First-principles data

- rutile TiO2 (space group P42/mnm), interstitial H next to interstitial H, charge +1, spin 1/2, about C1 symmetry, nucleus: Ti with 6 O at 1.99 to 2.04 Å, with the most spin: PBEsol on HSE06 geometries (remark: not checked against measurements; this charge is never the stable one) ⁴⁷Ti quadrupolar coupling constant 8.25 MHz